First-principles data

crystal & space group & method & result \\
\hline
RbNaNp2Br8 & P-1 & r2SCAN+rVV10 & DOS effective mass m_d* of the conduction band 11 m_0; N_C (300 K) 9.3e+20 per cm³; CB1–CB2 separation within the CBM spin channel 0.00 eV; energy separation to the opposite-spin conduction band minimum 0.82 eV; hole mass 5.9 m_0; hole density-of-states effective mass 3.5 m_0 \\
Sc3GaC & Pm-3m & r²SCAN & mean Bader atomic volume of scandium 11.8 Å³; mean Bader atomic volume of gallium 36.5 Å³; mean Bader atomic volume of carbon 17.4 Å³ \\
BaMg2OsH8 & P42/mmc, #131 & r2SCAN + spin-orbit coupling & valence-band spin splitting Δ_v 0.00 meV; spin-splitting coefficient α_VB 0.00 eV Å; energy separation of the spin-split conduction bands 0.00 meV; spin-splitting coefficient α for conduction electrons 0.00 eV Å \\
Mg4Co7Sb6 & Im-3m, #229 & r²SCAN & enthalpy of formation -0.05 eV atom⁻¹ \\